Relaxed structures from a DFT study of Al(CH3)3 adsorbed on Mo(321) precovered with 7.2 Cl per nm²

They can include metastable forms and reference structures, such as a clean host or a free molecule. Learned potentials proposed many of the starting structures, and made any amorphous part.

A slab (AlC3Cl8H9Mo66), relaxed in rev-vdW-DF2 with the first 30 atoms held:
87
Lattice="9.9571 0 0 -1.9914 11.1768 0 0 0 27.5" pbc="T T F"
Mo 0 0 6
Mo 7.966 1.863 6
Mo 5.974 3.726 6
Mo 3.983 5.588 6
Mo 1.991 7.451 6
Mo 0 9.314 6
Mo 2.987 0.532 6.841
Mo 0.996 2.395 6.841
Mo 8.961 4.258 6.841
Mo 6.97 6.121 6.841
Mo 4.978 7.983 6.841
Mo 2.987 9.846 6.841
Mo 5.974 1.065 7.683
Mo 3.983 2.927 7.683
Mo 1.991 4.79 7.683
Mo 0 6.653 7.683
Mo 7.966 8.516 7.683
Mo 5.974 10.379 7.683
Mo 8.961 1.597 8.525
Mo 6.97 3.46 8.525
Mo 4.978 5.322 8.525
Mo 2.987 7.185 8.525
Mo 0.996 9.048 8.525
Mo -0.996 10.911 8.525
Mo 3.983 0.266 9.366
Mo 1.991 2.129 9.366
Mo 0 3.992 9.366
Mo 7.966 5.854 9.366
Mo 5.974 7.717 9.366
Mo 3.983 9.58 9.366
Mo 6.981 0.801 10.223
Mo 4.999 2.668 10.229
Mo 3.013 4.538 10.226
Mo 1.019 6.392 10.193
Mo -0.973 8.257 10.21
Mo 6.978 10.13 10.215
Mo 0.05 10.629 11.04
Mo 0.034 1.317 11.05
Mo 8.007 3.171 11.09
Mo 6.005 5.04 11.064
Mo 4.006 6.897 11.076
Mo 2.031 8.761 11.079
Mo 6.982 7.462 11.802
Mo 5.004 0.009 11.89
Mo 3.03 1.858 11.852
Mo 1.033 3.73 11.875
Mo -0.969 5.597 11.876
Mo 4.986 9.294 11.938
Mo 0.019 7.949 12.71
Mo 7.969 9.729 12.725
Mo 8.006 0.419 12.807
Mo 6.026 2.293 12.793
Mo 4.039 4.158 12.79
Mo 1.967 6.051 12.791
Mo 1.02 1.09 13.398
Mo 7.001 4.937 13.441
Mo 8.973 2.981 13.536
Mo 5.011 6.661 13.54
Mo 2.956 8.685 13.583
Mo 0.948 10.352 13.556
Mo 4.011 1.531 14.282
Mo 1.879 3.398 14.267
Mo 7.945 7.158 14.299
Mo 6.003 8.977 14.312
Mo 0.005 5.283 14.376
Mo 3.886 10.887 14.494
Cl 2.926 6.741 15.046
Cl 9.205 1.064 15.072
Cl 7.032 3.228 15.155
H -0.679 10.386 15.209
Cl 4.009 3.771 15.437
Cl 6.054 7.009 15.992
Al 1.954 9.606 16.038
C 0.059 10.283 16.038
Cl -0.573 6.832 16.236
C 4.85 0.623 16.383
H 3.962 1.311 16.433
Cl 0.818 3.958 16.386
Cl 5.372 10.15 16.359
H 1.997 0.043 16.615
H -0.384 9.462 16.63
H 5.717 1.227 16.697
H 2.67 11.167 17.279
H 1.824 7.681 17.731
C 2.37 8.636 17.702
H 3.442 8.417 17.81
H 2.051 9.218 18.583

A slab (AlC3Cl8H9Mo66), relaxed in rev-vdW-DF2 with the first 30 atoms held:
87
Lattice="9.9571 0 0 -1.9914 11.1768 0 0 0 27.5" pbc="T T F"
Mo 0 0 6
Mo 7.966 1.863 6
Mo 5.974 3.726 6
Mo 3.983 5.588 6
Mo 1.991 7.451 6
Mo 0 9.314 6
Mo 2.987 0.532 6.841
Mo 0.996 2.395 6.841
Mo 8.961 4.258 6.841
Mo 6.97 6.121 6.841
Mo 4.978 7.983 6.841
Mo 2.987 9.846 6.841
Mo 5.974 1.065 7.683
Mo 3.983 2.927 7.683
Mo 1.991 4.79 7.683
Mo 0 6.653 7.683
Mo 7.966 8.516 7.683
Mo 5.974 10.379 7.683
Mo 8.961 1.597 8.525
Mo 6.97 3.46 8.525
Mo 4.978 5.322 8.525
Mo 2.987 7.185 8.525
Mo 0.996 9.048 8.525
Mo -0.996 10.911 8.525
Mo 3.983 0.266 9.366
Mo 1.991 2.129 9.366
Mo 0 3.992 9.366
Mo 7.966 5.854 9.366
Mo 5.974 7.717 9.366
Mo 3.983 9.58 9.366
Mo 6.978 0.806 10.203
Mo 4.998 2.669 10.202
Mo 3.003 4.532 10.223
Mo 1.019 6.383 10.213
Mo -0.968 8.247 10.211
Mo 6.982 10.113 10.213
Mo 0.035 1.321 11.023
Mo 0.048 10.625 11.032
Mo 7.99 3.176 11.053
Mo 6.011 5.037 11.056
Mo 4.02 6.913 11.077
Mo 2.022 8.755 11.072
Mo 3.017 1.86 11.898
Mo 1.01 3.725 11.873
Mo -0.981 5.565 11.915
Mo 6.979 7.427 11.904
Mo 4.986 9.336 11.876
Mo 3.017 11.167 11.89
Mo 6.037 2.35 12.736
Mo 4.005 4.251 12.713
Mo 8.015 9.83 12.664
Mo 8.029 0.479 12.803
Mo 1.999 6.064 12.849
Mo -0.001 7.924 12.76
Mo 9.092 2.892 13.419
Mo 1.098 1.029 13.481
Mo 5.004 6.636 13.496
Mo 3.026 8.598 13.528
Mo 0.933 10.391 13.514
Mo 6.902 4.815 13.618
Mo 4.01 1.668 14.292
Mo 2.037 3.459 14.34
Mo -0.21 5.222 14.341
Mo 7.948 7.277 14.285
Mo 6.016 9.086 14.264
Mo 3.766 10.925 14.422
Cl 6.081 2.975 15.191
Cl 7.99 0.21 15.325
H 0.899 0.443 15.435
Cl 1.904 5.732 15.445
C -0.206 10.894 15.475
Cl 4.295 7.644 15.659
H -0.729 9.995 15.827
Cl -0.167 3.103 15.852
Al 1.853 9.609 15.878
Cl 7.833 5.511 15.994
H 2.305 0.186 16.336
Cl 7.439 8.602 16.293
Cl 3.142 2.628 16.404
H 5.739 0.703 16.716
C 3.244 10.904 16.794
H 0.378 7.842 17.05
C 1.156 8.548 17.374
H 3.916 10.231 17.352
H 2.386 11.139 17.455
H 1.962 7.969 17.852
H 0.714 9.203 18.143

A slab (AlC3Cl8H9Mo66), relaxed in rev-vdW-DF2 with the first 30 atoms held:
87
Lattice="9.9571 0 0 -1.9914 11.1768 0 0 0 27.5" pbc="T T F"
Mo 0 0 6
Mo 7.966 1.863 6
Mo 5.974 3.726 6
Mo 3.983 5.588 6
Mo 1.991 7.451 6
Mo 0 9.314 6
Mo 2.987 0.532 6.841
Mo 0.996 2.395 6.841
Mo 8.961 4.258 6.841
Mo 6.97 6.121 6.841
Mo 4.978 7.983 6.841
Mo 2.987 9.846 6.841
Mo 5.974 1.065 7.683
Mo 3.983 2.927 7.683
Mo 1.991 4.79 7.683
Mo 0 6.653 7.683
Mo 7.966 8.516 7.683
Mo 5.974 10.379 7.683
Mo 8.961 1.597 8.525
Mo 6.97 3.46 8.525
Mo 4.978 5.322 8.525
Mo 2.987 7.185 8.525
Mo 0.996 9.048 8.525
Mo -0.996 10.911 8.525
Mo 3.983 0.266 9.366
Mo 1.991 2.129 9.366
Mo 0 3.992 9.366
Mo 7.966 5.854 9.366
Mo 5.974 7.717 9.366
Mo 3.983 9.58 9.366
Mo 6.998 0.8 10.2
Mo 4.99 2.664 10.229
Mo 3.007 4.524 10.19
Mo 1.014 6.405 10.216
Mo -0.98 8.264 10.204
Mo 6.994 10.117 10.22
Mo 0.037 1.317 11.088
Mo 8.001 3.168 11.073
Mo 5.999 5.046 11.055
Mo 4.034 6.885 11.077
Mo 2.029 8.775 11.052
Mo 0.048 10.618 11.072
Mo -0.982 5.608 11.815
Mo 5.034 9.297 11.842
Mo 2.994 1.885 11.869
Mo 1 3.718 11.886
Mo 6.991 7.432 11.911
Mo 3.014 11.153 11.886
Mo 5.986 2.305 12.69
Mo 2.019 6.059 12.671
Mo 7.988 0.458 12.786
Mo 3.954 4.164 12.804
Mo 0.029 7.913 12.803
Mo 8.002 9.775 12.784
Mo 1.015 1.031 13.496
Mo 8.967 3.025 13.528
Mo 6.977 4.774 13.526
Mo 4.992 6.709 13.534
Mo 2.998 8.493 13.501
Mo 1.015 10.537 13.51
Mo -0.058 5.306 14.232
Mo 3.99 10.875 14.213
Mo 2.006 3.479 14.343
Mo 8.018 7.143 14.335
Mo 3.94 1.554 14.405
Mo 5.947 9.035 14.352
Cl 9.074 1.204 15.128
Cl 5.005 4.754 15.08
Cl 1.104 8.67 15.093
Cl 4.163 7.724 15.691
Cl 8.188 4.144 15.758
Al 8.226 9.553 15.752
Cl 1.55 5.279 16.07
Cl 5.576 0.947 16.224
H 5.275 10.153 16.342
Cl 2.729 2.34 16.389
H 7.523 6.698 16.54
C 8.322 7.48 16.546
C 6.291 9.795 16.598
H -0.666 7 16.75
H 0.421 10.563 16.953
C -0.658 10.491 17.131
H 6.697 10.663 17.141
H 0.96 0.339 17.271
H 6.147 8.969 17.307
H 8.076 8.069 17.443
H -0.804 9.959 18.088

A slab (AlC3Cl8H9Mo66), relaxed in rev-vdW-DF2 with the first 30 atoms held:
87
Lattice="9.9571 0 0 -1.9914 11.1768 0 0 0 27.5" pbc="T T F"
Mo 0 0 6
Mo 7.966 1.863 6
Mo 5.974 3.726 6
Mo 3.983 5.588 6
Mo 1.991 7.451 6
Mo 0 9.314 6
Mo 2.987 0.532 6.841
Mo 0.996 2.395 6.841
Mo 8.961 4.258 6.841
Mo 6.97 6.121 6.841
Mo 4.978 7.983 6.841
Mo 2.987 9.846 6.841
Mo 5.974 1.065 7.683
Mo 3.983 2.927 7.683
Mo 1.991 4.79 7.683
Mo 0 6.653 7.683
Mo 7.966 8.516 7.683
Mo 5.974 10.379 7.683
Mo 8.961 1.597 8.525
Mo 6.97 3.46 8.525
Mo 4.978 5.322 8.525
Mo 2.987 7.185 8.525
Mo 0.996 9.048 8.525
Mo -0.996 10.911 8.525
Mo 3.983 0.266 9.366
Mo 1.991 2.129 9.366
Mo 0 3.992 9.366
Mo 7.966 5.854 9.366
Mo 5.974 7.717 9.366
Mo 3.983 9.58 9.366
Mo 6.981 0.803 10.217
Mo 4.991 2.676 10.22
Mo 3.008 4.535 10.226
Mo 1.014 6.382 10.208
Mo -0.97 8.259 10.211
Mo 6.99 10.124 10.188
Mo 0.04 1.301 11.045
Mo 8.004 3.183 11.069
Mo 6.01 5.036 11.1
Mo 4.01 6.9 11.05
Mo 2.03 8.774 11.071
Mo 0.037 10.648 11.064
Mo 6.998 7.448 11.81
Mo 4.996 0.027 11.865
Mo 2.999 1.841 11.867
Mo 1.037 3.71 11.878
Mo -0.981 5.598 11.898
Mo 5.001 9.305 11.9
Mo 7.975 0.431 12.73
Mo 0.035 7.981 12.723
Mo 6.012 2.304 12.78
Mo 4.024 4.169 12.787
Mo 1.969 6.07 12.812
Mo 7.979 9.799 12.751
Mo 8.969 2.931 13.407
Mo 7.002 4.897 13.549
Mo 4.943 6.683 13.489
Mo 3.02 8.673 13.455
Mo 0.978 1.06 13.615
Mo 0.999 10.399 13.612
Mo 4.055 1.551 14.31
Mo 1.882 3.393 14.26
Mo 8.024 7.218 14.264
Mo 6.054 8.989 14.256
Mo 0.031 5.295 14.37
Mo 4.014 10.895 14.427
Cl 7.194 2.999 15.131
Cl 2.928 6.884 15.107
H 0.203 1.834 15.435
Cl 4.004 3.8 15.403
Al -1.168 10.008 15.478
H 1.933 9.76 15.625
Cl 6.166 6.179 15.703
C 0.327 0.808 15.882
C 0.865 9.753 15.919
H 9.262 0.593 16.23
Cl -0.609 6.692 16.256
H 0.714 8.729 16.285
Cl 5.183 9.828 16.331
Cl 5.027 0.891 16.424
Cl 0.91 4.05 16.387
H 0.989 0.978 16.746
H 0.828 10.46 16.764
H 7.464 8.477 17.309
C 8.144 9.336 17.286
H 7.641 10.171 17.797
H -0.918 9.066 17.866

A slab (AlC3Cl8H9Mo66), relaxed in rev-vdW-DF2 with the first 30 atoms held:
87
Lattice="9.9571 0 0 -1.9914 11.1768 0 0 0 27.5" pbc="T T F"
Mo 0 0 6
Mo 7.966 1.863 6
Mo 5.974 3.726 6
Mo 3.983 5.588 6
Mo 1.991 7.451 6
Mo 0 9.314 6
Mo 2.987 0.532 6.841
Mo 0.996 2.395 6.841
Mo 8.961 4.258 6.841
Mo 6.97 6.121 6.841
Mo 4.978 7.983 6.841
Mo 2.987 9.846 6.841
Mo 5.974 1.065 7.683
Mo 3.983 2.927 7.683
Mo 1.991 4.79 7.683
Mo 0 6.653 7.683
Mo 7.966 8.516 7.683
Mo 5.974 10.379 7.683
Mo 8.961 1.597 8.525
Mo 6.97 3.46 8.525
Mo 4.978 5.322 8.525
Mo 2.987 7.185 8.525
Mo 0.996 9.048 8.525
Mo -0.996 10.911 8.525
Mo 3.983 0.266 9.366
Mo 1.991 2.129 9.366
Mo 0 3.992 9.366
Mo 7.966 5.854 9.366
Mo 5.974 7.717 9.366
Mo 3.983 9.58 9.366
Mo 6.997 0.787 10.197
Mo 4.996 2.67 10.18
Mo 2.996 4.537 10.235
Mo 1.012 6.397 10.23
Mo -0.977 8.258 10.214
Mo 6.991 10.111 10.202
Mo 8.023 3.182 11.034
Mo 0.019 10.631 11.039
Mo 0.038 1.307 11.063
Mo 6.008 5.046 11.052
Mo 4.027 6.915 11.098
Mo 2.032 8.754 11.076
Mo 4.98 0.015 11.819
Mo 2.996 1.853 11.885
Mo 1.005 3.706 11.919
Mo -0.967 5.584 11.866
Mo 7.007 7.467 11.904
Mo 5.005 9.289 11.916
Mo 7.993 0.509 12.714
Mo 5.97 2.348 12.675
Mo 3.976 4.144 12.731
Mo 2.016 6.05 12.798
Mo 0.033 7.93 12.813
Mo 8.004 9.791 12.762
Mo 7.01 4.78 13.426
Mo 1.092 10.459 13.391
Mo 3.049 8.614 13.539
Mo 1.004 1.095 13.569
Mo 8.955 2.901 13.553
Mo 4.988 6.633 13.587
Mo 1.938 3.454 14.304
Mo 0.034 5.295 14.317
Mo 7.828 7.111 14.293
Mo 4.065 10.878 14.289
Mo 4.182 1.585 14.43
Mo 5.992 9.156 14.423
Cl 3.054 6.772 15.101
Al 6.645 2.47 15.168
Cl -1.782 10.489 15.164
Cl -0.007 7.557 15.394
Cl 5.791 5.126 15.56
Cl 2.036 9.942 15.678
H 9.362 2.501 15.775
Cl 2.098 1.604 15.948
C 8.342 2.515 16.221
C 5.109 10.338 16.257
H 6.493 0.095 16.398
Cl 1.154 4.604 16.387
Cl 6.889 7.916 16.433
C 5.045 2.262 16.595
H 4.292 3.048 16.741
H 6.077 10.603 16.697
H 8.331 1.6 16.838
H 8.33 3.399 16.877
H 4.611 9.575 16.872
H 4.714 1.332 17.081
H 5.904 2.596 17.216

A slab (AlC3Cl8H9Mo66), relaxed in rev-vdW-DF2 with the first 30 atoms held:
87
Lattice="9.9571 0 0 -1.9914 11.1768 0 0 0 27.5" pbc="T T F"
Mo 0 0 6
Mo 7.966 1.863 6
Mo 5.974 3.726 6
Mo 3.983 5.588 6
Mo 1.991 7.451 6
Mo 0 9.314 6
Mo 2.987 0.532 6.841
Mo 0.996 2.395 6.841
Mo 8.961 4.258 6.841
Mo 6.97 6.121 6.841
Mo 4.978 7.983 6.841
Mo 2.987 9.846 6.841
Mo 5.974 1.065 7.683
Mo 3.983 2.927 7.683
Mo 1.991 4.79 7.683
Mo 0 6.653 7.683
Mo 7.966 8.516 7.683
Mo 5.974 10.379 7.683
Mo 8.961 1.597 8.525
Mo 6.97 3.46 8.525
Mo 4.978 5.322 8.525
Mo 2.987 7.185 8.525
Mo 0.996 9.048 8.525
Mo -0.996 10.911 8.525
Mo 3.983 0.266 9.366
Mo 1.991 2.129 9.366
Mo 0 3.992 9.366
Mo 7.966 5.854 9.366
Mo 5.974 7.717 9.366
Mo 3.983 9.58 9.366
Mo 6.996 0.802 10.209
Mo 4.997 2.669 10.214
Mo 3.008 4.531 10.202
Mo 1.005 6.396 10.224
Mo -0.977 8.262 10.216
Mo 6.989 10.131 10.228
Mo 0.037 1.307 11.089
Mo 8.012 3.167 11.061
Mo 6.017 5.041 11.064
Mo 4.03 6.893 11.055
Mo 2.03 8.759 11.073
Mo 0.034 10.613 11.078
Mo 3.008 1.867 11.806
Mo 1.009 3.716 11.909
Mo -0.977 5.607 11.863
Mo 6.983 7.456 11.878
Mo 5.008 9.334 11.877
Mo 2.995 11.171 11.897
Mo 5.964 2.325 12.706
Mo 2 6.03 12.713
Mo 7.936 0.479 12.824
Mo 3.989 4.197 12.78
Mo 0.029 7.874 12.809
Mo 8.009 9.75 12.79
Mo 1.018 1.061 13.496
Mo 8.934 3.097 13.507
Mo 6.981 4.745 13.472
Mo 4.977 6.781 13.504
Mo 2.989 8.473 13.461
Mo 1.014 10.53 13.495
Mo 3.949 1.598 14.312
Mo 2.051 3.349 14.253
Mo 7.993 7.137 14.298
Mo 5.819 8.998 14.305
Mo -0.061 5.291 14.428
Mo 3.968 10.888 14.373
Cl 9.008 1.28 15.13
Cl 5.075 4.95 15.137
Cl 1.138 8.663 15.117
Cl 7.949 9.345 15.479
Cl 5.452 1.444 16.221
Cl 1.515 4.554 16.242
H 2.145 1.48 16.426
Cl 8.673 6.132 16.413
Cl 4.709 9.611 16.384
H 0.204 10.946 16.935
C 2.227 0.806 17.308
H 1.302 0.975 17.888
H 3.897 3.799 18.073
Al 3.855 1.216 18.369
H 2.68 9.957 18.758
C 4.171 3.093 18.874
H 5.222 3.285 19.141
C 2.779 10.916 19.29
H 3.853 11.11 19.434
H 3.565 3.366 19.755
H 2.348 10.769 20.296

A slab (AlC3Cl8H9Mo66), relaxed in rev-vdW-DF2 with the first 30 atoms held:
87
Lattice="9.9571 0 0 -1.9914 11.1768 0 0 0 30" pbc="T T F"
Mo 0 0 6
Mo 7.966 1.863 6
Mo 5.974 3.726 6
Mo 3.983 5.588 6
Mo 1.991 7.451 6
Mo 0 9.314 6
Mo 2.987 0.532 6.841
Mo 0.996 2.395 6.841
Mo 8.961 4.258 6.841
Mo 6.97 6.121 6.841
Mo 4.978 7.983 6.841
Mo 2.987 9.846 6.841
Mo 5.974 1.065 7.683
Mo 3.983 2.927 7.683
Mo 1.991 4.79 7.683
Mo 0 6.653 7.683
Mo 7.966 8.516 7.683
Mo 5.974 10.379 7.683
Mo 8.961 1.597 8.525
Mo 6.97 3.46 8.525
Mo 4.978 5.322 8.525
Mo 2.987 7.185 8.525
Mo 0.996 9.048 8.525
Mo -0.996 10.911 8.525
Mo 3.983 0.266 9.366
Mo 1.991 2.129 9.366
Mo 0 3.992 9.366
Mo 7.966 5.854 9.366
Mo 5.974 7.717 9.366
Mo 3.983 9.58 9.366
Mo 6.995 0.801 10.212
Mo 4.997 2.67 10.215
Mo 3.009 4.533 10.202
Mo 1.006 6.396 10.226
Mo -0.976 8.263 10.218
Mo 6.988 10.133 10.229
Mo 0.034 1.307 11.087
Mo 8.01 3.165 11.063
Mo 6.018 5.041 11.066
Mo 4.031 6.892 11.059
Mo 2.033 8.76 11.076
Mo 0.033 10.613 11.079
Mo 3.006 1.869 11.797
Mo 1.01 3.717 11.908
Mo -0.976 5.606 11.864
Mo 6.985 7.456 11.879
Mo 5.01 9.338 11.881
Mo 2.996 11.173 11.901
Mo 5.965 2.321 12.713
Mo 1.999 6.032 12.717
Mo 7.935 0.479 12.833
Mo 3.988 4.19 12.781
Mo 0.033 7.875 12.809
Mo 8.01 9.752 12.792
Mo 1.016 1.066 13.5
Mo 8.932 3.096 13.508
Mo 6.982 4.746 13.472
Mo 4.978 6.781 13.505
Mo 2.991 8.482 13.466
Mo 1.012 10.535 13.494
Mo 3.958 1.601 14.314
Mo 2.045 3.339 14.252
Mo 7.997 7.138 14.297
Mo 5.825 8.994 14.307
Mo -0.057 5.286 14.432
Mo 3.96 10.886 14.397
Cl 9.018 1.288 15.145
Cl 5.072 4.942 15.128
Cl 1.141 8.675 15.12
Cl 7.966 9.357 15.459
Cl 5.194 1.252 16.311
Cl 1.482 4.484 16.264
Cl 8.686 6.148 16.418
Cl 4.749 9.604 16.397
H 4.16 3.705 17.935
H 5.564 4.549 18.637
C 4.516 4.258 18.818
H 3.939 5.2 18.86
H 3.246 1.045 19.604
H 2.037 2.018 20.437
C 3.089 1.684 20.489
Al 4.296 3.234 20.484
H 3.182 1.052 21.384
H 5.804 4.708 22.008
C 5.251 3.764 22.115
H 5.979 2.988 22.406
H 4.565 3.87 22.971
